## BaSrB2Se5 in P1, No. 1
DFT-PBEsol results
static dielectric constant: 9.0

## ordered Sr0.8Ba0.2Te in I4/mmm, No. 139
DFT-PBEsol results
static dielectric constant: 12.1

## ordered Hf0.5Zr0.5O2 in Pmn21, No. 31, -3% [100] uniaxial strain
DFT-PBEsol results
static dielectric constant: 25.2
expt.: Hf0.5Zr0.5O2 (alloy, Pca21): static permittivity = 36 (10 nm film, 1 kHz, zero bias, oxygen-rich (10 s ozone dose), ferroelectric, small-signal capacitance)

## RbSc2Cl7 in Cmmm
r2SCAN+D3(BJ)-ATM results
static dielectric constant: 12.5